First-principles data

| crystal | system | functional | remark | result |
|---|---|---|---|---|
| Cl-covered Si(100)-p(2×1) with all dimers doubly occupied (one Cl per dimer Si) | surface Si atom (bonded to Cl and 2 Si, and to C of the adsorbate; 1.9 Å below the adsorbate-free surface's top heavy atom; one of 2 alike) beside reacted CH2 (inserted into a surface Si-Si bond), adsorbed at an areal density of 0.85/nm² | PBEsol ΔSCF on r²SCAN+rVV10 geometries | other products may be lower | Si 2p3/2 BE (vs. E_vac of the adsorbate-free surface, one-point calibration to experiment) 105.88 eV; Si 2p3/2 binding energy shift relative to the substrate peak 0.87 eV |
| dimerized (100) surface of Si0.5Ge0.5 with (2×1) periodicity and one chlorine atom adsorbed on each dimer atom | surface Si atom (bonded to Cl and 2 Ge, and to F of the adsorbate; 1.2 Å below the adsorbate-free surface's top heavy atom) beside reacted F2 (split into 2 × F (on Si)), adsorbed at an areal density of 0.82/nm² | PBEsol ΔSCF on r²SCAN+rVV10 geometries | one random arrangement of the alloy; other products may be lower | Si 2p3/2 BE (vs. E_vac of the adsorbate-free surface, one-point calibration to experiment) 106.97 eV; Si 2p3/2 binding energy shift relative to the substrate peak 1.61 eV |
| bare β-Si3N4(0001) | surface Si atom (bonded to 3 N, and to C of the adsorbate; 0.2 Å below the adsorbate-free surface's top heavy atom) beside reacted dicobalt hexacarbonyl tert-butylacetylene (split into C12H9Co2O6 (on N and Si) and H (on N)), coverage 0.67 per nm² | PBEsol ΔSCF on r²SCAN+rVV10 geometries | its lab check passed, but had no case like this; the surface is metastable, as it has a lower form; other products may be lower | Si 2p3/2 BE (vs. E_vac of the adsorbate-free surface, one-point calibration to experiment) 107.16 eV; Si 2p3/2 binding energy shift relative to the substrate peak 0.43 eV |
| amorphous HfO2 with 6.7 OH groups/nm² | Si atom (bonded to 3 Cl and Si) of intact adsorbed Si2Cl6, adsorbed at an areal density of 0.84/nm² | HSE06 ΔSCF on r²SCAN+rVV10 geometries | its lab check passed, but had no case like this; one small patch, and a learned potential made the glass; at best metastable, as a reacted form is lower | Si 2p3/2 BE (vs. E_vac of the adsorbate-free surface, one-point calibration to experiment) 106.61 eV |